When a Pd atom occupying a Ga lattice site in GaAl7N8 in Cm (chemically ordered alloy) is calculated with DFT-r2SCAN, the d_min(Pd–N), q = +2 is 1.99 Å, the displacement of Pd from the lattice site in charge state +2 is 0.11 Å, the d_min(Pd–N), q = +1 is 2.02 Å, the displacement of Pd from the lattice site in charge state +1 is 0.07 Å, the d_min(Pd–N), q = 0 is 2.09 Å and the displacement of Pd from the lattice site in charge state 0 is 0.01 Å.